Simulation summary

[r2SCAN+rVV10] As2O5(100)/Si(100) interface: ideal work of separation = 3.36 J m⁻², shortest interatomic distance across the interface = 1.56 angstrom, interface dipole Δ = 1.31 eV
[r2SCAN+rVV10] ZnSe(110)/As2Te3(201) interface: ideal work of separation = 0.179 J m⁻², shortest interatomic distance across the interface = 2.86 angstrom, interface dipole Δ = 0.336 eV
[r2SCAN+rVV10] R-3c Ga2O3(10-11) on R-3c TeO3(10-11), fit 3: ideal work of separation = 2.82 J m⁻², shortest interatomic distance across the interface = 1.84 angstrom, interface dipole Δ = -1.15 eV
[r2SCAN+rVV10] Cu(111)/NbB(010) interface, coincidence cell 3: ideal work of separation = 3.71 J m⁻², shortest interatomic distance across the interface = 2.49 angstrom, ΔΦ (Cu relative to NbB) = 0.792 eV
[r2SCAN+rVV10] Pt(110)/Ti5Si4(101) interface: ideal work of separation = 5.71 J m⁻², shortest interatomic distance across the interface = 2.29 angstrom, ΔΦ (Pt relative to Ti5Si4) = 1.05 eV
[r2SCAN+rVV10] TaC(100)/Ru(0001) interface, coincidence cell 4: ideal work of separation = 3.52 J m⁻², shortest interatomic distance across the interface = 2.07 angstrom, ΔΦ (TaC relative to Ru) = -1.42 eV
[r2SCAN+rVV10] Si3Ge(110) [diamond structure (100)]/SrSnO3(010) interface: ideal work of separation = 2.97 J m⁻², shortest interatomic distance across the interface = 1.68 angstrom, interface dipole Δ = 0.877 eV
[r2SCAN+rVV10] Ir2P(110)/cubic ZnS(110) interface (remark: this method failed a lab check: work of separation): ideal work of separation = 1.63 J m⁻²
[r2SCAN+rVV10] hexagonal BN(0001)/Bi2Te2Se(0001) interface: ideal work of separation = 0.284 J m⁻², shortest interatomic distance across the interface = 3.68 angstrom, interface dipole Δ = -0.235 eV
[r2SCAN+rVV10] BeTe(110)/LaCrO3(100) interface: ideal work of separation = 1.78 J m⁻², shortest interatomic distance across the interface = 1.56 angstrom, interface dipole Δ = 1.70 eV
[r2SCAN+rVV10] GaGeTe(0001)/Ag3AsSe3(11-20) interface: ideal work of separation = 0.275 J m⁻², shortest interatomic distance across the interface = 2.84 angstrom, interface dipole Δ = -0.776 eV
[r2SCAN+rVV10] PdAs2(100)/Cu(111) interface, coincidence cell 3: ideal work of separation = 2.27 J m⁻², shortest interatomic distance across the interface = 2.25 angstrom, ΔΦ (PdAs2 relative to Cu) = 0.145 eV
[r2SCAN+rVV10] BeS(110)/Si2N2O(110) interface: ideal work of separation = 1.58 J m⁻², shortest interatomic distance across the interface = 1.61 angstrom, interface dipole Δ = -0.374 eV
[r2SCAN+rVV10] body-centered cubic W(110)/AlNbO4(001) interface (remark: this method failed a lab check: work of separation): ideal work of separation = 1.33 J m⁻²
[r2SCAN+rVV10] In(101)/BAs(110) interface, coincidence cell 3 (remark: this method failed a lab check: work of separation): ideal work of separation = 1.09 J m⁻²
[r2SCAN+rVV10] RbF(100)/MgSe2(100) interface: ideal work of separation = 0.178 J m⁻², shortest interatomic distance across the interface = 3.33 angstrom, interface dipole Δ = -0.650 eV
[r2SCAN+rVV10] LiCl(100)/BaWO4(001) interface: ideal work of separation = 0.418 J m⁻², shortest interatomic distance across the interface = 2.04 angstrom, interface dipole Δ = 1.05 eV
[r2SCAN+rVV10] PbSe(100)/Te(10-10) interface, coincidence cell 2: ideal work of separation = 0.365 J m⁻², shortest interatomic distance across the interface = 3.28 angstrom, interface dipole Δ = -0.130 eV
[r2SCAN+rVV10] Fm-3m CaF2(110) on I41/a CaMoO4(001), fit 3: ideal work of separation = 0.807 J m⁻², shortest interatomic distance across the interface = 2.25 angstrom, interface dipole Δ = -1.20 eV
[r2SCAN+rVV10] Pnma SrZrO3(001) on I-42d CuInSe2(110): ideal work of separation = 1.03 J m⁻², shortest interatomic distance across the interface = 1.94 angstrom, interface dipole Δ = -1.04 eV
[r2SCAN+rVV10] ScS(100)/NiGe(011) interface, coincidence cell 2: ideal work of separation = 1.50 J m⁻², shortest interatomic distance across the interface = 2.65 angstrom, ΔΦ (ScS relative to NiGe) = -1.97 eV
[r2SCAN+rVV10] AgInSe2(110)/cubic CdS(110) interface: ideal work of separation = 0.977 J m⁻², shortest interatomic distance across the interface = 2.45 angstrom, interface dipole Δ = 0.173 eV
[r2SCAN+rVV10] NaF(100)/LuNbO4(010) interface: ideal work of separation = 0.380 J m⁻², shortest interatomic distance across the interface = 2.24 angstrom, interface dipole Δ = -2.54 eV
[r2SCAN+rVV10] P21/m HfTe3(001) on C2/m Ga2O3(100) (remark: this method failed a lab check: work of separation): ideal work of separation = 0.372 J m⁻²